DFT results

Y2Se3, neutral Se vacancy (6-fold site) in a sheet, 35-atom cell, Y-rich
functional: MACE-MPA-0 (machine-learned potential)
defect formation energy: 1.08 eV